Calculations on Li3Ni2RuO6 [C2] (element: Ru) with PBEsol+U+V yield a mean U by linear response of 4.76 eV, a mean V to the ligands by linear response of 1.02 eV and a d share of the valence-band top by PBEsol+U+V of 17 %.